Crystal, Case, Functional, Remark, Result
bare Ru(0001), "C atom (bonded to 2 O and C) of intact adsorbed acetic acid, coverage 0.99 per nm²", PBEsol ΔSCF on r²SCAN+rVV10 geometries, -, C 1s XPS peak position on a Fermi-referenced binding-energy scale calibrated with one measured line 287.51 eV
Cu at the Σ7(321)[1̄11] symmetric tilt GB in bcc Mo, "substituting for Mo, 5.38 solute atoms per nm²", LAK + Landauer transport, the same calculation in r2SCAN missed its lab check on pure metals' clean boundaries; may not be converged, "solute-induced increase in specific grain boundary resistance 0.29 fΩ m²; Sharvin-corrected specific resistance 1.09 fΩ m²; ⟨R⟩, average electron reflection probability 55.6 %; G/A (Landauer) 0.5091 ×10¹⁵ S/m²"
"near-interfacial V_O defect containing 2 added H atoms, a-Al₂O₃ on a-In₃GaZn₂O₈", 2.6 Å into the amorphous In3GaZn2O8 from interface 1, r²SCAN, one site in one model; a metastable level in HSE06; the glass itself may hold the carrier; the passivant doesn't stay bonded at the defect; includes a wider rearrangement of the stack; the same calculation in HSE06 missed its lab check, Fermi level above the amorphous In₃GaZn₂O₈ VBM at which charge states +3 and +2 have equal formation energy 0.77 eV
a shorted capacitor of wurtzite Al0.67Sc0.33N (0001) between Pt(111) electrodes, "8 cation planes thick, ordered alloy with zigzag chains of the rarer cation, fcc Pt strained to fit the film, abrupt single-domain model, with Si in place of all the outermost cations at its top interface, polarized toward the top interface", TASK on r²SCAN+rVV10 geometries, the same calculation in HSE06 missed its lab check; an electrode reconstructed, electron barrier Φe at the interface with negative bound polarization charge 2.19 eV; EC − EF at the interface that the polarisation points towards 2.94 eV; Φp (P pointing away from the interface) 1.69 eV; hole SBH at the interface on the head side of the polarization vector 0.94 eV